Calculated properties

## orthorhombic TlVO(SO$_{4}$)$_{2}$ (space group P2$_{1}$2$_{1}$2$_{1}$)
r²SCAN results
mean Bader basin volume (Tl): 31.1 Å³
mean Bader basin volume (V): 6.6 Å³
mean Bader basin volume (S): 3.6 Å³
mean Bader basin volume (O): 15.5 Å³

## rhombohedral BiFe$_{2}$InO$_{6}$ (space group R3)
r2SCAN+SOC results
magnetic anisotropy constant: -0.30 MJ/m³
magnetic anisotropy energy: -0.11 meV per magnetic atom